First-principles data

When In3Ga3Sb2P4 (Cm) (biaxially strained by -1.6% in the (001) plane) is calculated with DFT-PBEsol (remark: doubtful: the gap is so narrow that the bands may be crossed or inverted), the computed minimum vertical band gap is 0.021 eV.

We ran DD-RSH-CAM on CdSiN2 (I-42d) and found that its computed minimum vertical band gap is 4.133 eV.